Simulation summary

According to r2SCAN, an O atom (bonded to 2 Ga and 1 Zn; 3.60 Å from the defect) at interstitial H (charge -1; as a hydroxyl; nearest metals Ga at 2.5 Å, Ga at 2.6 Å, Zn at 2.6 Å, Ga at 2.8 Å and Zn at 2.9 Å) in a-InGaZnO₄ (cooling rate 270 K/ps) (remark: such values missed their lab check; a learned potential made the glass; it may ionize in a larger cell; metals trap two of the electrons, and in HSE06 such forms are almost never as stable as charge +1; the sign means little, as η is near 1) has a ¹⁷O quadrupole coupling C_Q (eQV_zz/h) of 3.84 MHz and an asymmetry η_Q of the quadrupole coupling tensor of 0.95.